First-principles data

[r²SCAN+rVV10] short-circuited Ir(110)/Hf₀.₅Zr₀.₅O₂(001)/Ir(110) capacitor with a polar Pca2_1 film, 8 cation planes thick, ordered alloy, fcc Ir strained to fit the film, abrupt single-domain model, polarization counted from cubic fluorite, polarized from bottom to top, with one O moved from the film's outermost layer into the electrode at the bottom interface, one per 79 Å², neutral cell, planes counted from the interface that the polarization points away from (remark: not checked against measurements): defect-induced band shift in cation layer 7 with respect to the Fermi level = -0.01 eV, defect-induced band shift in cation layer 8 with respect to the Fermi level = 0.00 eV
[r2SCAN meta-GGA] LiNbO₃ (lithium niobate) (R3c), LiNbO₃-type phase, stretched in the [101̄1] direction under uniaxial stress conditions (remark: the structure may change to another form before the highest stress; past the first instability in r2SCAN): volume change at 10% tensile strain = 7.0 %, volume change at 11.2% tensile strain = 8.3 %, volume change at 12.5% tensile strain = 9.6 %, volume change at 15% tensile strain = 11.9 %, volume change at 17.5% tensile strain = 14.2 %, volume change at 20% tensile strain = 16.3 %
[rev-vdW-DF2] *C₂H₂ → *CHC + *H on the Ni/Si-terminated NiSi(111) facet: length of the breaking C-H bond in the transition state = 1.88 Å, TS imaginary mode frequency with a frozen slab (absolute value) = 682 cm⁻¹, net charge on the adsorbate at the saddle point (Bader partitioning) = -2.08 e, ZPE difference between transition state and initial state = -0.21 eV
[optB88-vdW//r²SCAN+rVV10] native copper oxide modeled as Cu₂O(100) with 5.6 bridging OH nm⁻², reaction Ru(tmm)(CO)3 → Ru(tmm)(CO)2* + CO (Ru(tmm)(CO)3 = tricarbonyl(trimethylenemethane)ruthenium) at a full inhibitor layer of 3-hexyne (bound by hexyne + H* → C6H11*; 2.8 per nm²), in-plane cell area 1.43 nm² (remark: not checked against measurements; the separated products may be too high): overall reaction energy, separated reactants to separated products = 1.85 eV
[ωB97M-V/SMD//B3LYP-D4] first intermediate in the aqueous cleavage of the Si-Si bond of Si(OSiH3)3-SiH3 (a cluster model of silicon under its native oxide) by HF2⁻, 3 further explicit waters, etchant at 1 mol/L, associative path; at this point: adduct: Si(central)–Si(leaving) Wiberg index = 0.87, net atomic charge of the silicon centre from intrinsic atomic orbitals = 1.53 e, net atomic charge of the leaving Si from IAO population analysis = 0.29 e, WBI of the newly formed Si–F bond = 0.41
[unimolecular rate theory on ωB97M-V//PBE0-D3(BJ)] gaseous CF2O, 10 Pa mixed with 100 Pa of N₂ (remark: this method missed its lab check on main-group rates): lg(k_upper / s⁻¹) at 100 °C, one-step unimolecular decomposition, sum over channels = -58.2, lg(k_upper / s⁻¹) at 200 °C, one-step unimolecular decomposition, sum over channels = -43.3, lg(k_upper / s⁻¹) at 300 °C, one-step unimolecular decomposition, sum over channels = -33.6, lg(k_upper / s⁻¹) at 400 °C, one-step unimolecular decomposition, sum over channels = -26.8
[transition-state theory on PBEsol with r²SCAN+rVV10's prefactor] single Cu adatom on one pseudomorphic layer of Nb grown on Mo(110) (remark: not checked against measurements; the added element's arrangement is assumed): jump rate per path along the easiest diffusion direction at 25 °C = 4.2e+07 s⁻¹, jump rate per path along the easiest diffusion direction at 100 °C = 3.3e+08 s⁻¹, jump rate per path along the easiest diffusion direction at 250 °C = 3.5e+09 s⁻¹, jump rate per path along the easiest diffusion direction at 400 °C = 1.3e+10 s⁻¹
[PBE0-D3(BJ)//ωB97X-D3(BJ)] gas-phase dissociative ionization e⁻ + Ru(C6H6)(cod) → Ru(C6H6)⁺ + cod + 2 e⁻, cod: 1,5-cyclooctadiene (remark: not checked against measurements): E_th (thermochemical, 0 K) = 9.89 eV